crystal & case & method & remark & result \\
\hline
clean ruthenium (0001) surface & reaction FC6H4NH2 → C6H5FN* + H* (by N-H scission), surface cell area 1.01 nm² & r2SCAN+rVV10 & not checked against measurements & ΔE$_r$ for forming the adsorbed products from the non-interacting reactants, with the surface annealed -3.34 eV \\
surface reaction CH₃CH₂C(O)CCHC* + O* ⟶ CH₃CHC(O)CCHC* + OH* on the Mo(110) slab & - & r2SCAN+rVV10//rev-vdW-DF2 & not checked against measurements & energy change of the surface reaction, each species adsorbed on its own 0.94 eV \\
amorphous SiO$_2$ surface bearing 4.1 OH groups per nm² & reaction [C4H12NSi]* + Ru(C6H6)(chd) → [C4H12NSi]Ru(C6H6)* + chd (Ru(C6H6)(chd) = (benzene)(1,3-cyclohexadiene)ruthenium) at a full inhibitor layer of bis(dimethylamino)dimethylsilane (bound by SiMe2(NMe2)2 + H* → SiC4H12N* + C2H7N; 2.1 per nm²), less one molecule per cell,, surface cell area 1.45 nm² & optB88-vdW//r2SCAN+rVV10 & not checked against measurements; one patch of a glass that a learned potential made; the reference layer relaxed to a lower form; the slab has a lower form & overall energy change of reaction from isolated reactants to isolated products 2.03 eV \\